Simulation summary

compound & space group & case & functional & remark & result \\
\hline
MgZrPd$_{2}$ & Cmmm, no. 65 & - & hybrid DFT (HSE06) & doubtful: it includes the strain energy of another functional's geometry & formation energy from the elements -0.8 eV per atom \\
CSe$_{2}$ & Cmce, no. 64 & - & HSE06+D3 & doubtful & m$_{e}$* 1.49 mₑ \\
Ti$_{4}$MoCo$_{3}$ & P4/mmm, no. 123 & - & PET-OMat-S (machine-learned potential) & - & formation energy from the elements -0.3 eV per atom \\
NbB$_{12}$ & Fm$\bar{3}$m, no. 225 & - & DFT (r2SCAN) & - & electronic DOS in a window of about ±0.4 eV centered on the Fermi energy 0.140 states/eV per atom; G$_{VRH}$ 184.0 GPa; Hill Young's modulus E$_{H}$ 440.7 GPa; elastic constant C$_{11}$ 393.6 GPa; elastic constant C$_{12}$ 167.2 GPa; elastic constant C$_{44}$ 254.9 GPa \\
YSc$_{4}$GaN$_{6}$ & P2/m, no. 10 & +4.5% [100] uniaxial strain, lateral dimensions fixed & DFT (PBEsol) & doubtful: the gap is so narrow that the bands may be inverted & hole effective mass m$_{h}$* harmonically averaged over directions 0.345 mₑ \\
Bi$_{4}$As$_{2}$O$_{3}$ & P$\bar{3}$m1, no. 164 & - & SevenNet-l3i5+D3(BJ) (machine-learned potential) & - & lowest Γ-point phonon frequency excluding acoustic modes (imaginary reported as negative) -132.4 cm-1 \\
MgPbSe2 & I-42d & - & PET-OMAD-S (machine-learned potential) & - & mean atomic volume 32 Å³ per atom \\
ordered Ta$_{2.75}$Nb$_{0.25}$Cr & Pm$\bar{3}$m, no. 221 & -2% axial strain in the [111] direction & DFT (PBEsol) & - & mean atomic volume 16 Å³ per atom \\